| formula | space group | system | theory | average outward displacement of the defect's nearest neighbors [angstrom] | largest atomic shift in the host crystal [angstrom] |
|---|---|---|---|---|---|
| ordered Sn0.125Si0.875 | R3 | neutral silicon vacancy (VSi) (next to 3 Si), periodic cell with 32 atoms | DFT (PBEsol) | 0.031 | 1.269 |